Computed values

Formula & System & Method & Result \\
\hline
INT2 structure on the aqueous-phase pathway for Zr–O scission of Zr(OH)3-OZr(OH)3 (a molecular model of ZrO2) by the HF2⁻ anion & 1 further explicit water, etchant at 1 mol/L, a path on which the metal first binds the new group; at this point: with the bond whole and a new group other than water on the metal & ωB97M-V/SMD//B3LYP-D4 & Zr-O WBO (bond to leaving group) 0.76; IAO net charge q(Zr) of the central atom 1.74 e; IAO atomic charge on the departing O atom -0.87 e \\
the first transition state in the aqueous cleavage of the Zr-O bond of Zr(OH)3-OZr(OH)3 (a cluster model of ZrO2) by H2SO4 & 3 further explicit waters, etchant at 1 mol/L, its parts already together, a path on which the metal first binds the new group; at this point: Zr-O forms & ωB97M-V/SMD//B3LYP-D4 & Zr-O WBO (bond to leaving group) 1.04 \\